First-principles data

K2WO4 (potassium tungsten oxide) (space group C2/m) (biaxial ε_∥ = +1.6%, (001) plane) was studied in r2SCAN, where its lowest zone-center optical phonon frequency (negative if imaginary) equals 37.50 cm⁻¹.